Computed values

Zr5C2N3 (R-3m); BLYP; near-Fermi-level density of states (DOS, window half-width ≈ 0.4 eV): 0.263 states/eV per atom
CoIn$_2$N$_2$Ti$_5$ (I4/mmm), zirconium-for-titanium substitution (site 2 of 2), 20% Zr-doped; PBEsol (remark: not the ground state); near-Fermi-level density of states (DOS, window half-width ≈ 0.4 eV): 0.933 states/eV per atom; spin polarization P close to the Fermi level: -8.86 %; net spin magnetization integrated over the cell: 1.072 Bohr magnetons; maximum local spin moment: 0.630 Bohr magnetons